First-principles data

| Crystal | Space group | System | Functional | Remark | Result |
|---|---|---|---|---|---|
| Se2Si | P2_1/c, no. 14 | Ru_Si (site 2 of 2), substituted fraction x = 1/8 | DFT (LDA) | doubtful: it includes the strain energy of another functional's geometry | energy of substitution 2.0 eV |
| Mo4Nb4W3 | C2/m, no. 12 | - | DFT-r2SCAN | - | lattice parameter along the a axis 28.80 Å; lattice parameter b 4.530 Å; c-axis lattice parameter 2.778 Å; mass per unit volume 12.00 g/cm3; average nearest-neighbor distance 2.757 Å; cell angle beta (conventional cell) 93.61 degrees |
| AsTiZr | - | (100) surface slab, around 8 angstroms thick, outermost titanium swapped out for tantalum | DFT-HSE06 | - | workfunction 3.9 eV |
| sillimanite (Al2O5Si) | - | As_O (next to 1 Si), substituted fraction x = 1/20 | WC | - | total magnetization of the cell 1 μ_B; largest local spin magnetic moment μ_spin 0.283 μ_B |
| As3Co2Fe2PPd4 | Fmm2, no. 42 | - | MACE-MPA-0 (machine-learned potential) | - | B0 174 GPa |
| HgSe2Te | - | 2D slab | HSE12 | - | CBM depth below vacuum 3.6 eV |
| InAl4PSb4 | I-4 | (100) surface, 4.8 Å film | DFT-PBEsol | - | workfunction 4.8 eV |
| La4Se3S5 | P1 | - | DFT-PBEsol | - | atomic volume 23 Å3/atom |
| As2IrSc6 | P-62m, no. 189 | (10-10) surface plane, slab thickness = 6.3 Å | DFT-HSE06 | - | calculated bandgap 0.0 eV |
| HfNi8 | I4/mmm, no. 139 | - | DFT-PBEsol | - | N(E) within ~0.2 eV of EF 1.316 states/eV per atom; spin polarization near the Fermi level -46.56 %; Voigt–Reuss–Hill shear modulus 88.22 GPa; Hill Young's modulus EH 232.7 GPa; elastic constant C11 354.3 GPa; elastic constant C12 109.8 GPa |
| SnSSe | - | As substituting for S in a sheet, 1 in 12 | DFT-PBEsol | - | E_vac − E_VBM 6.0 eV |
| CrFeV | P4/nmm, no. 129 | - | DFT-PBEsol | - | N(E) within ~0.2 eV of EF 0.673 states/eV per atom; spin polarization near the Fermi level -1.03 %; largest local spin magnetic moment μ_spin 1.760 μ_B |
| BaSrIrAl | Cm | - | DFT-PBEsol | - | B0 24 GPa |
| LaLuW3O12 | Cc | - | DFT-PBEsol | - | heat of formation -2.7 eV/atom |
| Ir3Ti | P6_3/mmc, no. 194 | vanadium substituting for titanium, substituted fraction x = 1/6 | HSE12s | - | N(E) within ~0.4 eV of EF 0.512 states/eV per atom |
| SrZrPd2 | P4/mmm | (110) surface, 4.8 Å film | mBEEF | doubtful: it includes the strain energy of another functional's geometry | surface energy per unit area 0.8 J/m^2 |
| F6MnNi | R-3, no. 148 | Mg_Mn, substituted fraction x = 1/4 | DFT-HSE06 | doubtful: the run may have ended in a false, metastable or unconverged electronic or spin state | calculated largest spacing between adjacent energy levels near the Fermi level 1.860 eV; calculated occupied-unoccupied gap 0.000 eV; total magnetization of the cell 15 μ_B; largest local spin magnetic moment μ_spin 2.974 μ_B |
| Ga3Al5As6Sb2 | Cm | Si substituting for Sb (next to 3 Al and 1 Ga), 1 in 6 | GAM | doubtful: it includes the strain energy of another functional's geometry | energy of substitution 0.6 eV |
| Pt5Ta | Cmmm, no. 65 | - | r2SCAN+SOC | doubtful: it includes the strain energy of another functional's geometry | heat of formation -0.5 eV/atom |
| Ag4AlAu5 | P4/mmm, no. 123 | - | DFT-HSE06 | doubtful: it includes the strain energy of another functional's geometry | heat of formation -0.1 eV/atom |
| Co8Si | I4/mmm | (110) surface, 10.4 Å film | DFT-r2SCAN | - | average nearest-neighbor distance 2.444 Å; film thickness measured between the outermost atomic centers 8.681 Å; shortest interatomic distance 2.438 Å |
| Al6FeZn2 | P31m, no. 157 | - | r2SCAN+SOC | - | N(E) within ~0.4 eV of EF 0.379 states/eV per atom |
| chalcopyrite CuInS2 | I-42d, no. 122 | Ag_In, substituted fraction x = 1/8 | DFT (LDA) | doubtful: it includes the strain energy of another functional's geometry | energy of substitution 1.5 eV |
| ReSTe | F-43m | - | DFT (LDA) | - | calculated occupied-unoccupied gap 0.081 eV |
| AlH6Lu | Fm-3m, no. 225 | - | DFT-PBEsol | - | B0 48 GPa |
| Mo2Se8VW | Pmm2, no. 25 | Va_Se× (next to 1 Mo and 2 V), vs. pure elements, 24 atoms/cell | DFT-HSE06 | doubtful: it includes the strain energy of another functional's geometry | energy of formation 1.6 eV |
| Au2Si2Yb | I4/mmm, no. 139 | (100) surface plane, slab thickness = 10.6 Å | MACE-MPA-0 (machine-learned potential) | - | surface energy per unit area 0.9 J/m^2 |
| CdZn3S3Te | R3m | - | DD-r2SCANH | - | calculated largest spacing between adjacent energy levels near the Fermi level 2.383 eV; calculated occupied-unoccupied gap 2.383 eV |
| AuGaSnZr | Pmmm, no. 47 | Zn_Ga, substituted fraction x = 1/8 | DFT-PBEsol | - | N(E) within ~0.4 eV of EF 0.417 states/eV per atom |
| In2TaNbN4 | P-6m2 | - | DFT-r2SCAN | - | N(E) within ~0.4 eV of EF 0.057 states/eV per atom |
| B2Ca3Ni7 | C2/m, no. 12 | - | N12 | - | N(E) within ~0.4 eV of EF 0.397 states/eV per atom |
| PbS2SeSn2 | Cmc2_1, no. 36 | (110) surface plane, slab thickness = 17.0 Å | LAK | doubtful: it includes the strain energy of another functional's geometry | surface energy per unit area 0.1 J/m^2 |